- clean, distorted cubic TaN(100) surface, surface Ta atom (bonded to 3 N, and to N of the adsorbate; level with the adsorbate-free surface's top heavy atom) beside reacted NF3 (split into N (on Ta) and 3 × F (on Ta)), θ = 0.65 nm⁻²: r2SCAN ΔSCF on r2SCAN+rVV10 geometries (remark: its lab check passed, but had no case like this; the thin slab distorts; the surface is metastable, as it has a lower form; the slab is probably too thin, so it may be 0.4 eV off; other products may be lower) core-level Ta 4f7/2 binding-energy shift (relative to the substrate's own line) -0.31 eV, initial-state part of the Ta 4f7/2 shift (relative to the substrate's own line) -0.61 eV, final-state (screening) part of the Ta 4f7/2 shift (relative to the substrate's own line) 0.30 eV
- low-cristobalite SiO₂ (101) facet terminated by single silanols at 4.9/nm², Ta atom (in Cl4Ta; bonded to 4 Cl, and to 2 O of the surface) of the adsorbed product of the step O-H* + TaCl5 → O-TaCl4* + HCl, θ = 0.61 nm⁻²: r2SCAN ΔSCF on r2SCAN+rVV10 geometries (remark: not checked against measurements; the product may have lower forms; less sure for a transition metal in a compound) core-level Ta 4f7/2 binding-energy shift (relative to Ta bonded to 5 Cl in gaseous TaCl5) -0.75 eV, initial-state part of the Ta 4f7/2 shift (relative to Ta bonded to 5 Cl in gaseous TaCl5) -0.06 eV, final-state (screening) part of the Ta 4f7/2 shift (relative to Ta bonded to 5 Cl in gaseous TaCl5) -0.69 eV
- 2×1-reconstructed Si(100) slab with both atoms of every dimer singly H-terminated, Ta atom (bonded to H and 5 Cl) of intact adsorbed TaCl5, θ = 0.85 nm⁻²: PBEsol ΔSCF on r2SCAN+rVV10 geometries (remark: not checked against measurements; less sure, as electrons probably drifted into a level that the hole pulls down; less sure for a transition metal in a compound) core-level Ta 4f7/2 binding-energy shift (relative to Ta bonded to 5 Cl in gaseous TaCl5) -2.28 eV
- clean RuAl(110) surface, Ta atom (in Cl4Ta; bonded to 4 Cl, and to 2 Ru and 2 Al of the surface) of reacted TaCl5 (split into Cl4Ta (on Al and Ru) and Cl (on Al and Ru)), θ = 1.00 nm⁻²: RPBE ΔSCF on r2SCAN+rVV10 geometries (remark: not checked against measurements; other products may be lower; less sure for a transition metal in a compound) core-level Ta 4f7/2 binding-energy shift (relative to Ta bonded to 5 Cl in gaseous TaCl5, after adding the adsorbate-free surface's work function) -4.66 eV
- β-Si₃N₄ (0001) with surface densities of 6.0 nm⁻² for NH₂ and 6.0 nm⁻² for NH, Ta atom (in C6H20N4Ta; bonded to 4 N, and to N of the surface) of the adsorbed product of the step N-Ta(NMe2)4* + NH3 → N-Ta(NH2)(NMe2)3* + HNMe2 (earlier: Ta(NMe2)5 binds at N-H and loses NMe2 as HNMe2), θ = 0.67 nm⁻²: HSE06 ΔSCF on r2SCAN+rVV10 geometries (remark: not checked against measurements; the product may have lower forms; less sure for a transition metal in a compound) core-level Ta 4f7/2 binding-energy shift (relative to Ta bonded to 5 N in gaseous Ta(NMe2)5) -0.69 eV